Simulation summary

1. trigonal B2CTe (P3m1), 2D form, 1-layer slab: vdW-DF2 (remark: doubtful: differences from other cells or methods may come from unequal k-meshes, smearings or other settings) density of states within about 0.2 eV of the Fermi energy 0.245 states/eV per atom
2. tetragonal TaVC2 (P4/mmm), (110) facet, 6.5-Å-thick slab: DFT (PBEsol) (remark: doubtful: it includes the strain energy of another functional's geometry) surface energy σ 1.7 J/m^2